DFT results

the second transition state in the aqueous cleavage of the Si-N bond of Si(NH2)2(OH)-NH2 (a cluster model of silicon nitride) by F⁻ with NH4⁺, 3 further explicit waters, etchant at 1 mol/L, its parts already together, associative path; at this point: Si-N breaks
functional: ωB97M-V/SMD//B3LYP-D4
Wiberg bond index (WBI) for the Si-N bond to the departing group: 0.07
central Si atomic charge (IAO): 1.89 e
IAO charge on the leaving N: -0.85 e

the first intermediate in the aqueous cleavage of the Si-N bond of Si(CH3)2(NH2)-NHSiH3 (a cluster model of SiCN) by two HF, 3 further explicit waters, etchant at 1 mol/L, its parts already together, associative path; at this point: adduct
functional: ωB97M-V/SMD//B3LYP-D4
Wiberg bond index (WBI) for the Si-N bond to the departing group: 0.74
central Si atomic charge (IAO): 1.62 e
IAO charge on the leaving N: -1.14 e
Wiberg bond order (WBO) of the new silicon–fluorine bond: 0.42

first transition state (TS1) for breaking the Si-N bond of the Si3N4 model cluster Si(NH2)3-NH2 with HF2⁻(aq), no further explicit waters, etchant at 1 mol/L, associative path; at this point: Si-F forms
functional: ωB97M-V/SMD//B3LYP-D4
Wiberg bond index (WBI) for the Si-N bond to the departing group: 0.78
central Si atomic charge (IAO): 1.76 e
IAO charge on the leaving N: -1.07 e
Wiberg bond index of the forming Si–F bond: 0.15

Si(OH)3-NHSiH3 Si3N4 model cluster at the second transition state of its Si-N bond hydrolysis in pure water, 2 further explicit waters, in pure water, associative path; at this point: Si-N breaks
functional: ωB97M-V/SMD//B3LYP-D4
Wiberg bond index (WBI) for the Si-N bond to the departing group: 0.21
central Si atomic charge (IAO): 1.89 e
IAO charge on the leaving N: -0.97 e